Simulation summary

| Formula | Space group | Case | Method | Remark | Result |
|---|---|---|---|---|---|
| silver | Fm-3m | Zr solute atom at an Ag lattice site, coherent TB on (111), | r²SCAN (VASP) | this method missed its lab check | change in fault energy per 1% of sites, estimated for a dilute random solid solution 0.5 mJ/m² |
| amorphous indium-zinc oxide (5:1 In:Zn) | - | O atom (bonded to 3 In and 1 Zn; 3.07 Å from the defect) at an O vacancy (charge +2; the missing O was bonded to 3 In; nearest metals In at 2.3 Å, In at 2.5 Å, In at 3.2 Å, In at 3.6 Å and In at 3.7 Å) | HSE06 on r²SCAN geometries | such values missed their lab check; a learned potential made the glass; includes a lasting rearrangement of the glass | ¹⁷O quadrupole coupling constant (C_Q) 1.95 MHz |
| the reaction CH3OH* → CH3O* + H* on Ir(211) precovered with 1.6 (MeCp) per nm² | - | 1.82 nm² cell | r²SCAN+rVV10//rev-vdW-DF2 | the same calculation in rev-vdW-DF2 missed its lab check on clean surfaces' barriers; the clean surface's cell may differ in width | ΔETS relative to the clean surface (gas-phase reference for both) 0.02 eV |
| α-cristobalite SiO2(101) slab with single (Q3) silanols at a coverage of 4.9 nm⁻² | - | O atom (in C9H17N2O3Zr; bonded to O and C; accepting an H bond from O) of the adsorbed product of the step O-Zr(C5H5)(NMe2)2* + O3 → O-Zr(C5H5)(NMe2)(NMeCH2-OOOH)* (earlier: ZrCp(NMe2)3 binds at O-H and loses NMe2 as HNMe2), coverage 0.61 × 10¹⁴ cm⁻² | HSE06 ΔSCF on r²SCAN+rVV10 geometries | not checked against measurements; the product may have lower forms; less sure, as electrons probably drifted into a level that the hole pulls down | O 1s binding energy shift relative to O bonded to O in gas-phase O3 -2.47 eV |
| bare Ta(110) surface | - | ordered monolayer of the sulfonic acid C4H10O3S (R-SO3H → RSO3* + ½ H2, R = butyl), grafting density 4.35 molecules/nm², 1 per simulation cell | r²SCAN+rVV10 on rev-vdW-DF2 geometries | this kind of calculation missed its lab check; such changes were mostly too negative | work function difference (coated minus uncoated) -3.72 eV |
| H substituting for one Ru atom at a depth of 4.4 Å in Ru(10-11) | - | side-of-vacancy site for H, vacancy formation energy included | BEEF-vdW on rescaled rev-vdW-DF2 geometries | the same calculation in rev-vdW-DF2 missed its lab check on pure metals | E_sub(H_Ru), references ½ H2 gas and solid Ru 2.67 eV |
| Mg at the Σ27(115)[1-10] STGB in fcc Cu | - | one solute per 1.00 nm² of boundary area | r2SCAN | this method missed its lab check | E_seg at the most favorable segregation site, relative to a substitutional site in bulk Cu (negative if bound) -0.51 eV |
| amorphous In-Ga oxide (In:Ga = 1:5) | - | O atom (bonded to 2 Ga at 1.79 Å), defect-free, quenched sample 3 | HSE06 on r²SCAN geometries | such values missed their lab check; a learned potential made the glass | ¹⁷O quadrupole coupling constant (C_Q) 5.57 MHz |
| a 4-atom Nb cluster on monolayer MoTe2 | - | lowest form found, unreacted with the surface | HSE06+D3(BJ)//r²SCAN+rVV10 | the same calculation in r2SCAN+rVV10 missed its lab check | Eb = (E_slab + n E_atom − E_cluster/slab)/n 4.16 eV |
| Mo3Si | Pm-3n | free-standing 0.78 nm diameter [100] nanowire, 16 atoms per repeat, as Mo12Si4, 300 K, current along the wire | RPBE on rescaled r²SCAN geometries | not checked against measurements | ballistic Landauer conductance 5.45 G₀; Sharvin conductance per unit cross section GSh/A 0.870 ×10¹⁵ S/m²; ratio of ballistic conductance per cross-sectional area to that of the bulk 1.08; electrical conductivity normalized to the bulk value for the same constant relaxation time 0.642; majority-spin fraction of the ballistic conductance 46 % |
| amorphous In-Ga-Zn-O (In:Ga:Zn = 2:1:2) | - | Ga atom (bonded to 5 O; 3.19 Å from the defect) at an O vacancy holding one H (charge +1; as H on metal; the missing O was bonded to 2 In and 1 Zn; nearest metals In at 2.1 Å, Zn at 2.5 Å, Zn at 2.6 Å, In at 2.7 Å and Zn at 3.2 Å) | LAK on r²SCAN geometries | such values missed their lab check; a learned potential made the glass; the sign means little, as η is near 1 | nuclear quadrupole coupling constant C_Q of ⁷¹Ga 21.1 MHz |
| H interstitial in amorphous In-Si-O (In:Si = 5:1) | - | N = 155 atoms, sample 5 | r2SCAN | a learned potential made the glass; the activation energy is too high, to judge by measurements on In-Ga-Zn oxides | effective long-range hopping barrier with the deepest site as energy zero, charge +1 1.24 eV |
| H3PO4-assisted hydrolysis of the Si–N bond of SiF2-NH in the SiF2NH(SiH2NH)2 ring (a silicon nitride cluster model) in aqueous solution | - | 3 extra explicit H2O, [etchant] = 1 M, associative pathway | LC-ωPBE-D3(BJ)/SMD//B3LYP-D4 | this method missed its lab check; the vibrations don't confirm a saddle | Gibbs free energy change at 25 °C from the separated reactants to transition state 1 (Si-O bond-forming step) 40.4 kJ/mol |
| C-type yttrium oxide | - | Ge_{Y}–Si_{Y}, 0 charge state, on two yttrium sites, one coordinated by 6 O at 2.25 to 2.33 Å and the other by 6 O at 2.28 Å | r2SCAN | - | QTAIM charge of a single O atom 3.3 Å away from the defect centre -1.43 e; QTAIM charge of a single Y atom 3.5 Å away from the defect centre 2.22 e; net Bader charge of one oxygen atom located 3.6 Å from the center of the defect, for the lower-valued of 2 kinds of site there -1.59 e; O QTAIM charge (single atom, 3.6 Å from the defect centre, higher-valued of 2 site types there) -1.42 e; QTAIM charge of a single O atom 3.8 Å away from the defect centre -1.42 e; QTAIM charge of a single O atom 4.4 Å away from the defect centre -1.42 e |
| H at an interstitial site in amorphous In-Ga-Zn oxide (In:Ga:Zn = 1:1:4 at. ratio) | - | N = 156 atoms, sample 4 | DD-PBE0 + transition-state theory with r²SCAN prefactors | a learned potential made the glass; the activation energy is too high, to judge by measurements | activation energy of the defect's diffusivity at charge +1, 100 to 400 °C 0.94 eV; log D0 (base 10, D0 in cm²/s) from the Arrhenius relation D = D0 exp(-Ea/kT), q = +1, 100 to 400 °C -1.9 |
| amorphous In-Ga-Zn oxide (In:Ga:Zn = 1:4:1) | - | Ga atom (bonded to 5 O; to 6 O without the defect; 3.65 Å from the defect) at an O vacancy holding one H (charge +1; as H on metal; the missing O was bonded to 1 In, 2 Ga and 1 Zn; nearest metals Ga at 1.8 Å, In at 2.3 Å, Ga at 2.8 Å, Zn at 2.9 Å and Zn at 3.2 Å) | r2SCAN | such values missed their lab check; a learned potential made the glass | nuclear quadrupole coupling constant C_Q of ⁷¹Ga 19.4 MHz; quadrupolar asymmetry parameter ηQ 0.37 |
| Ga2O3 in the amorphous phase | - | Ga atom (bonded to 4 O at 1.80 to 1.87 Å), defect-free, melt-quenched sample 7 | HSE06 on r²SCAN geometries | such values missed their lab check; a learned potential made the glass | nuclear quadrupole coupling constant C_Q of ⁷¹Ga 15.8 MHz |
| regular O atom (as a self-trapping site) near the interface of amorphous Al2O3 on amorphous InGa3Zn2O8 | - | 3.8 Å from interface 2 in a-Al2O3, coordinated by 2 Al | r2SCAN | one site in one model; one charge is only metastable; the glass itself may hold the carrier; the same calculation in HSE06 missed its lab check | defect level (+1/0) above EV of a-InGa3Zn2O8 0.11 eV |
| tungsten diselenide | - | primary knock-on tungsten atom, 2H stacking, PKA with 6 bonded Se, 150-atom cell, 0 K, lattice from r2SCAN+rVV10, launched along [-1 0.52 0.48 0.11] (36° from a bonded neighbour), path 0.9 Å from the W atom 3.2 Å in front, one trajectory with 51.4 eV recoil energy | RPBE on r²SCAN geometries | not checked against measurements | excess energy of the relaxed damaged cell over the undamaged cell 6.65 eV |
| glassy AlOF | - | ligand transfer F* + AlCl(CH3)2 → Cl* + AlF(CH3)2, which hands Cl to a top Al atom (originally bonded to 4 F and 2 O), 1.39 nm² surface cell | rev-vdW-DF2//r²SCAN+rVV10 | r2SCAN+rVV10 missed its lab check on barriers; a higher saddle may lie on the way; a lower path may exist; a more strongly bound state lies off this path; one site of one small amorphous model; the barrier may be largely the molecule's release from another site; the starting site has a lower form | overall activation barrier including product desorption (maximum energy increase from any state to a subsequent one) 1.80 eV |
| gaseous MnCp(CO)2(N2) | - | name: dicarbonyl(cyclopentadienyl)(dinitrogen)manganese | ωB97M-V//ωB97X-D3(BJ) | not checked against measurements | ionisation energy (vertical) 7.30 eV; VDE of the anion (dissociated into weakly bound fragments) 1.60 eV |
| surface reaction Si3H8* → SiH3SiH2SiH2* + H* on the (110) face of CsCl-type RuSi with mixed Ru–Si termination and 3.1 preadsorbed PF3 per nm² | - | surface cell area 0.97 nm² | harmonic transition-state theory on r²SCAN+rVV10//rev-vdW-DF2 | the same calculation in rev-vdW-DF2 missed its lab check on clean surfaces' barriers | log₁₀ of the reaction probability per gas-surface collision at 300 °C, without blocking by the layer 0.0 |
| glassy SiO_x at x = 1.75 (Si40O70 structural model) | - | reaction Si-Si + NH3 → Si-NH2 + H-Si of one molecule with one Si-Si bond, at one 2.37 Å bond picked for a low transition state, with the attacked Si bonded to 2 O and 2 Si, and the leaving Si to 3 O and 1 Si at angles of 103°, 112° and 117° to the bond, in the product | r²SCAN+rVV10 | the glass is a bond-switching model; other bonds change too | internuclear distance r(Si–Si), attacked atom to leaving atom 2.98 Å; Si(attacked)–N(molecule) distance 1.78 Å; distance between the N of the molecule and the transferred H 2.35 Å; d(Si_leaving–H_transferred) 1.49 Å |
| ordered Hf0.5Zr0.5O2 | Pc | Mg_{Hf}–W_{Hf}, polar orthorhombic phase, Hf and Zr in alternate (001) planes, charge -2, spin 1, about C1 symmetry, nucleus: Hf with 7 O at 2.05 to 2.25 Å, 3.53 Å from the atom with the most spin | PBEsol on HSE06 geometries | - | spin density integrated over the atom's Voronoi cell 0.005 electrons |
| [La(SO4)(OH)(H2O)6] in aqueous solution | - | dodecahedral, singlet, ligand bound by 1 sulfuryl O; ligand, in any protonation state: sulfate | ωB97M-V/SMD//B3LYP-D4 with 12 explicit outer waters | - | combined IAO charge of all outer-sphere H2O molecules -0.07 e |
| titanium monosilicide | Pnma | diffusion of interstitial Co, axes b < c < a | r2SCAN | - | Bader charge of Co in the lowest-energy configuration -1.05 e; magnetic moment of Co in the lowest-energy state 0 Bohr magnetons; ΔV_rel (ground state) 13.3 Å3; shortest Co–Ti interatomic distance in the most stable configuration 2.24 Å; shortest Co–Si interatomic distance in the most stable configuration 2.30 Å |
| gallium arsenide | - | C_{As}–S_{As}, charge 0, Cs symmetry, local vibrational mode: the highest of 3, mainly a stretch of Ga-C | PBEsol at r²SCAN's lattice | - | harmonic wavenumber for a supercell of 64 lattice sites with single-k-point sampling 565 cm^-1 |
| wet-etch reaction in which HF in water breaks the Si-Si bond of silicon modeled as a SiF3-SiH2F cluster | - | microsolvated by 3 extra waters, 1 mol/L etchant, associative route, not the most favorable path found | ωB97M-V/SMD//B3LYP-D4 | this method missed its lab check | activation free energy at 25 °C (largest rise from the reactants or any earlier minimum) 109.4 kJ/mol |
| Sb on a Si site at the Si-terminated CoSi2(111)/N-terminated wurtzite AlN(000-1) coincidence interface | - | 1.10 nm² of interface per solute atom, surface cell ratio 9:13, relative rotation 13.9°, residual AlN strain 0.7% / 0.7% | r2SCAN | not checked against measurements; an idealized interface, with no sites tried inside the AlN; the conductor would break within itself first | fracture-surface segregation energy of a substitutional solute relative to bulk CoSi2, solute on the CoSi2 side (negative if bound) -2.45 eV |
| In2O3 in the amorphous phase | - | In atom (neighbours O at 2.12, 2.18, 2.29, 2.31 and 2.63 Å; H at 1.72 Å; nearest metal In at 3.38 Å; 1.72 Å from the defect) at interstitial H (charge -1; as H on metal; nearest metals In at 1.7 Å, In at 3.1 Å, In at 3.1 Å, In at 3.2 Å and In at 3.5 Å) | r2SCAN | such values missed their lab check, which had only other elements; a learned potential made the glass; usually not the lowest form at this charge; includes a lasting rearrangement of the glass | ¹¹⁵In quadrupolar coupling constant C_Q -481 MHz; quadrupolar asymmetry parameter ηQ 0.48 |
| amorphous InGaZnO4 cooled from the melt at 270 K/ps | - | O atom (neighbours Ga at 1.90 Å (which has 4 O), Ga at 1.91 Å (4 O), Zn at 2.11 Å (5 O), In at 2.27 Å (5 O)), sample 7, generated by quenching, no defect introduced, smeared by 1 eV, energy axis anchored to the peak position measured for ZnO | r²SCAN with half a core hole | such values missed their lab check; a learned potential made the glass | rising-edge energy at 0.25 Mb in the O K-edge absorption spectrum 532.45 eV; centre of gravity of the oxygen K-edge X-ray absorption spectrum over 528–548 eV 539.02 eV; O K-edge XAS peak position (1st of 3 peaks) 535.0 eV; energy of the 2nd of 3 maxima in the oxygen K-edge X-ray absorption spectrum 537.0 eV; E_peak (O K-edge absorption, peak 3 of 3) 538.9 eV |
| Si0.5Ge0.5(100)-(2×1), with one H on each dimer atom | - | etch step (*GeH)(*Si)2SiH + F2(g) → (*GeH)(*Si)SiHF + *SiF (F2 breaking the Si-Si back bond), at the Si that starts bonded to H at 1.49, Si at 2.35, Si at 2.36 and Ge at 2.46 Å, whose 2.36 Å bond breaks, 1.22 nm² cell | r²SCAN+rVV10 | one random arrangement of the alloy | outward surface dipole change per cell from before to after the step, with any gas-phase product removed -0.17 e Å |